DFT results

Task: estimate the PBEsol ΔSCF on r2SCAN+rVV10 geometries result for a surface Mo atom (bonded to H and 10 Mo, and to Si of the adsorbate; level with the adsorbate-free surface's top heavy atom; one of 3 alike) beside the adsorbed product of the step SiH2* → SiH* + H* (earlier: SiH4 dissociates at its bond to H, then the fragment gives H to the face) on bare Mo(110) surface (adsorbate coverage of 0.89 per nm²) (remark: its lab check passed, but had no case like this; the product may have lower forms).
Answer: BE(Mo 3d5/2) relative to the Fermi edge with single-line experimental calibration 227.67 eV and Mo 3d5/2 BE shift from the substrate signal -0.23 eV